Computed values

TaRuFeIn (space group No. 216); vdW-DF3-opt2; bulk modulus 224 GPa
La₃Ni₂S₆ (space group No. 139), (001) biaxial strain, ε = +1.2%; DFT-PBEsol; density of states N(E) averaged over approximately EF ± 0.4 eV 0.559 states/eV per atom; strain energy 3.406 meV/atom; average in-plane stress (tensile positive) 2.045 GPa
Mg₃PtGa₃Ge₂ (space group No. 189); SCAN+rVV10; density of states N(E) averaged over approximately EF ± 0.2 eV 0.159 states/eV per atom
FeNiS (space group No. 164); SOGGA (remark: doubtful: it includes the strain energy of another functional's geometry); enthalpy of formation -0.2 eV/atom
FeCo2Pt5 (space group Cmmm); SevenNet-0 (machine-learned potential); enthalpy of formation -0.1 eV/atom
HfZrTiTe6 (space group Cm), +2% uniaxial strain along [010]; DFT (LDA); density of states N(E) averaged over approximately EF ± 0.2 eV 0.366 states/eV per atom
HfPdFeGa (space group No. 119), sheared by +3.6% between the [001] and [110] axes; DFT-HSE06; magnetic moment 0.0 μB/atom
Sr₄Cd₃Ga (space group No. 25); DFT (LDA); cell volume per atom 31 Å³ per atom
CsCuF4 (space group P4/mmm); SevenNet-0 (machine-learned potential); enthalpy of formation -1.9 eV/atom
Sr6SiGeO2 (space group P4/mmm); SevenNet-l3i5 (machine-learned potential); Voigt–Reuss–Hill shear modulus 23.30 GPa; aggregate Young's modulus Y (VRH) 58.23 GPa; elastic stiffness coefficient c11 73.82 GPa; elastic stiffness coefficient c12 21.09 GPa; elastic stiffness coefficient c13 21.14 GPa; elastic stiffness coefficient c33 74.13 GPa
TiV₄Mo (space group No. 216); HSEsol; cell volume per atom 14 Å³ per atom
Ba₂RuFeO₆ (space group No. 225), [111] axis strained uniaxially by -0.75%; v2-sregTM; density of states N(E) averaged over approximately EF ± 0.2 eV 0.504 states/eV per atom; spin polarization near the Fermi level 68.57 %; highest spin moment of any atom 3.904 μ_B
SrHOCl (space group No. 186), (11-20) biaxial strain, ε = +0.75%; DFT-PBEsol; cell volume per atom 18 Å³ per atom
SrPd₂In (space group No. 51), (001) plane strained biaxially by +2%, remaining dimensions unchanged; vdW-DF-cx; density of states N(E) averaged over approximately EF ± 0.2 eV 0.410 states/eV per atom
antiperovskite Yb₃AlC (space group No. 221); DFT-PBEsol; bulk modulus 44 GPa
ordered LuSe₀.₈S₀.₂ (space group No. 139); SevenNet-l3i5 (machine-learned potential); enthalpy of formation -1.6 eV/atom
HfTa₅C₃Ge₃ (space group No. 156); MACE-MPA-0 (machine-learned potential) (remark: without LO-TO splitting); top zone-centre optical mode 602 cm^-1
H5PCl2 (space group Imm2); r2SCAN+D3(BJ); lowest zone-center optical phonon frequency (negative if imaginary) 10.67 cm^-1
CdLi₄As₂ (space group No. 166); DFT-PBEsol; density of states N(E) averaged over approximately EF ± 0.2 eV 0.103 states/eV per atom
Si₂HCl₅ (space group No. 14); HSEsol; calculated energy gap 5.9 eV
CoPd (space group Pmma), at 20 GPa; EAM (force field); Voigt–Reuss–Hill shear modulus 64.85 GPa; aggregate Young's modulus Y (VRH) 180.6 GPa; Hill-averaged Poisson ratio 0.392; speed of sound (longitudinal, polycrystalline) 5.657 km/s; transverse sound velocity vt of the polycrystalline aggregate 2.381 km/s; Debye characteristic temperature from elastic data 350.1 K
YPt2Si (space group P63/mmc); DFT-PBEsol; enthalpy of formation -1.1 eV/atom
Ti₂Mo₈AlNi (space group No. 2); HISS; calculated energy gap 0.0 eV
A7 P (space group R-3m), +1% uniaxial strain along [1-100], other dimensions held; PBEsol+D3(BJ); density of states N(E) averaged over approximately EF ± 0.2 eV 0.174 states/eV per atom; Fermi velocity averaged over the Fermi surface 6.349 10⁵ m/s